Calculated properties

Formula  Space group  Method  Result
silver copper nickel oxide (AgCu₃Ni₄O₁₂)  Im3̄  r2SCAN+U  magnetisation 0.13 T; spin polarisation at Fermi level 100 %
jokokuite (MnSO₄·5H₂O)  -  r2SCAN+U+rVV10  magnetisation 0.32 T